Simulation summary

compound  case  method  remark  reorganisation energy λ for q = +1, starting at the q = 0 equilibrium geometry [eV]  Huang–Rhys factor in charge state +1, starting from the geometry of charge state 0  effective phonon energy ħΩ in charge state +1, along the +1/0 configuration coordinate [meV]  reorganisation energy λ for q = 0, starting at the q = +1 equilibrium geometry [eV]  Huang–Rhys factor in charge state 0, starting from the geometry of charge state +1  effective phonon energy ħΩ in charge state 0, along the +1/0 configuration coordinate [meV]
monoclinic hafnium oxide  vacancy on the hafnium sublattice, N↑ − N↓ equivalent to 1 μB at q = +1 and 0 μB at q = 0  HISS  the same atoms are lower as another defect; such values missed their lab check  1.37  40  30  1.58  42  34